Computed values

Within SCAN, the (010) surface of SbAlTe3 (P21/m) (4.0 Å film) is found to have an E_vac − E_CBM of 3.8 eV.
Within r²SCAN, a nanosheet of Pd2GeO6 is found to have an E_vac − E_CBM of 6.4 eV.